## the gas-phase ligand exchange MoOCl4 + AlH(CH3)2 → MoH(O)Cl3 + Al(CH3)2Cl
transition-state theory with Eckart tunneling on CCSD(T)//ωB97X-D3(BJ) results
remark: not checked against measurements; in ωB97M-V at 300 °C it's limited by collisions, so only an upper bound; a lower saddle may exist; overstated, as the saddle lies below the reactants; its basis overbinds saddles with such heavy atoms, so the barrier is probably too low
log10 of the bimolecular rate constant in cm³/(molecule·s) at 100 °C (high-pressure limit): -9.5
log10 of the bimolecular rate constant in cm³/(molecule·s) at 200 °C (high-pressure limit): -9.4
log10 of the bimolecular rate constant in cm³/(molecule·s) at 300 °C (high-pressure limit): -9.4
log10 of the bimolecular rate constant in cm³/(molecule·s) at 400 °C (high-pressure limit): -9.4

## complex of one oxygen vacancy and 2 hydrogen atoms near the a-HfO<sub>2</sub>/a-In<sub>2</sub>O<sub>3</sub> interface, distance from interface 1 into the amorphous In<sub>2</sub>O<sub>3</sub>: 2.4 Å
TASK results
remark: one site in one model; shallow levels aren't counted; the passivant doesn't stay bonded at the defect; a nearby site is lower; a lower state of another sort isn't counted
stable charge state at the a-In<sub>2</sub>O<sub>3</sub> VBM: 4 e
stable charge state with the Fermi level at the conduction band minimum of a-In<sub>2</sub>O<sub>3</sub>: 2 e

## gaseous CH3N(CH3)CHCH2, 10 Pa in 100 Pa of N2
unimolecular rate theory on PBE0-D3(BJ) results
remark: the same calculation in ωB97M-V missed its lab check on main-group rates; faster routes may be missing
log10 of an upper bound on the total one-step unimolecular decomposition rate in s⁻¹ at 100 °C: -20.6
log10 of an upper bound on the total one-step unimolecular decomposition rate in s⁻¹ at 200 °C: -12.3
log10 of an upper bound on the total one-step unimolecular decomposition rate in s⁻¹ at 300 °C: -6.9
log10 of an upper bound on the total one-step unimolecular decomposition rate in s⁻¹ at 400 °C: -3.1
lower-limit temperature for total one-step unimolecular decomposition at 0.01 s⁻¹: 435 °C

## hydroxylated monoclinic HfO<sub>2</sub>(-111) with 2.3 terminal and 2.3 bridging OH/nm², reaction (O)2Hf(NMe2)2* + H2O → (O)2Hf(NMe2)(OH)* + HNMe2 (co-reactant's ligand exchange; following O-H* + Hf(NMe2)4 → O-Hf(NMe2)3* + HNMe2 and then O-H* + O-Hf(NMe2)3* → (O)2Hf(NMe2)2* + HNMe2; the grafted Hf is bonded to four O of the surface), A = 1.31 nm² per surface cell
transition-state theory on HSE06-D3(BJ)//r²SCAN+rVV10 results
remark: r2SCAN+rVV10 missed its lab check on barriers; the barrier may be largely the molecule's release from another site; the products lie above the transition state
log10(k/s⁻¹) from the adsorbed state at 100 °C: 2.6
log10(k/s⁻¹) from the adsorbed state at 200 °C: 4.8
log10(k/s⁻¹) from the adsorbed state at 300 °C: 6.2
log10(k/s⁻¹) from the adsorbed state at 400 °C: 7.2

## clean Ru(0001) surface, pentakis(dimethylamido)tantalum adsorbed on a full inhibitor layer of acetylacetone (enol) (bound by Hacac → C5H7O2* + ½ H2; 2.5 per nm²), less one molecule per cell,, 1.57 nm² periodic slab, gas held at 10 Pa
transition-state theory on r²SCAN+rVV10 results
remark: not checked against measurements; with estimated vibrations
base-10 logarithm of the equilibrium fractional coverage of the intact adsorbate at 250 °C, without reactions: -5.4

## clean Mo(110) surface, reaction Ru(tmm)(CO)3 → C7H5O3Ru* + H* (by C-H scission; Ru(tmm)(CO)3 = tricarbonyl(trimethylenemethane)ruthenium) at a full inhibitor layer of acetic acid (bound by AcOH → C2H3O* + O* + ½ H2; 3.9 per nm²), A = 1.54 nm² per cell
rev-vdW-DF2//r²SCAN+rVV10 results
remark: not checked against measurements; the inhibitors move aside, over an unknown barrier
ΔE<sub>r</sub> for forming the adsorbed products from the non-interacting reactants: 0.01 eV

## clean NiSi(010) surface (indexed in Pnma with b as the shortest axis), surface Si atom (bonded to 4 Ni and Si, and to O of the adsorbate; 0.1 Å above the adsorbate-free surface's top heavy atom; one of 2 alike) beside reacted CF3COOH (split into OH (on Si) and C2F3O (on Ni and Si)), θ = 0.89 nm⁻²
PBEsol ΔSCF on r²SCAN+rVV10 geometries results
remark: its lab check passed, but had no case like this; the thin slab distorts; the surface is metastable, as it has a lower form; other products may be lower
Si 2p3/2 BE (vs. E<sub>F</sub>, one-point calibration to experiment): 99.88 eV
silicon 2p3/2 core-electron binding energy shift (ΔCEBE) from the same level in the substrate: 0.11 eV

## clean W(100) surface, one impact of a neutral 25 eV He atom, incident along the normal, on a line that passes 1.46 Å from W at the top and 1.59 Å from W at the top, slab at 0 K
r²SCAN+rVV10 on r²SCAN geometries results
remark: not checked against measurements; one trajectory, not a mean; too near zero to tell its sign
energy of the relaxed post-impact slab and all outgoing species at rest, relative to the initial slab plus the isolated projectile: 0.00 eV

## gas-phase reaction Mo(OiPr)6 + NH3 → Mo(NH2)(OiPr)5 + iPrOH
PBE0-D3(BJ) results
absolute wavenumber of the transition state's imaginary normal mode: 689 cm-1
internuclear distance of the partially broken N-H bond in the activated complex: 1.318 Å
internuclear distance of the partially broken Mo-O bond in the activated complex: 2.332 Å
R<sub>TS</sub>(O-H) for bond formation: 1.126 Å
R<sub>TS</sub>(Mo-N) for bond formation: 2.187 Å

## perovskite SrTiO3 with 3 Ba for Sr in 4 formula units, lowest arrangement found, (001) film clamped to the lattice of LaNiO3, space group P4mm, pseudocubic axes a ≤ b
DFT (LDA) results
remark: the same calculation in PBEsol on the r2SCAN+rVV10 structure missed its lab check; for one orientation of the dopants
ε<sub>∞</sub> along a: 6.09
relative permittivity at optical frequencies for E ∥ b: 6.09
ε^∞_cc: 5.12

## wurtzite OZn (No. 186), V<sub>O</sub>–V<sub>O</sub> center, N↑ − N↓ equivalent to 0 μB at q = +2 and 1 μB at q = +1
DFT (r2SCAN) results
remark: one charge is never the lowest (negative U); from an extrapolated curve; such values missed their lab check
E<sub>rel</sub> (q = +1, from the q = +2 geometry): 0.84 eV
Huang–Rhys factor in charge state +1, starting from the geometry of charge state +2: 52

## rutile TiO2 with 1 Zr for Ti in 8 formula units, (101) film clamped to the lattice of MoO2, space group P1
r²SCAN+rVV10 results
remark: not checked against measurements; for one orientation of the dopants
O contribution to the valence band maximum: 0.96
normalized projection of the CBM onto Ti atoms: 0.94

## sinoite (N<sub>2</sub>OSi<sub>2</sub>), Ru<sub>Si</sub>
DFT (r2SCAN) results
remark: the spin is unsure
unpaired electron number in the q = +1 state: 1
unpaired electron number in the q = 0 state: 0.0
unpaired electron number in the q = -1 state: 1
unpaired electron number in the q = -3 state: 1
unpaired electron number in the q = -4 state: 2
Ru site-projected magnetic moment inside the PAW augmentation sphere, defect charge +1: 0.56 Bohr magnetons

## the gas-phase ion-pair formation e⁻ + MoCl3(NCMe)2 → MoCl2(NCMe)2⁺ + Cl⁻ + e⁻, NCMe: acetonitrile
r²SCAN-D4//ωB97X-D3(BJ) results
remark: not checked against measurements
0 K thermochemical threshold energy: 6.02 eV

## In-Ga-Zn oxide (amorphous, 1:3:2 metal atomic ratio), Zn atom (bonded to 4 O at 1.92 to 2.08 Å), quenched structure 2, no defects
DFT (r2SCAN) results
remark: such values missed their lab check; a learned potential made the glass
⁶⁷Zn quadrupolar coupling constant C_Q: 23.1 MHz
electric-field-gradient (EFG) asymmetry η: 0.14

## Al substituted at the W position in non-crystalline Ta<sub>40</sub>W<sub>35</sub>Si<sub>25</sub>, mean value over the sites sampled
PBEsol on r²SCAN geometries results
remark: not checked against measurements; a learned potential made the glass; only 2 sites gave a value
E<sub>sub</sub> (vs. bulk Al and bulk W): -0.17 eV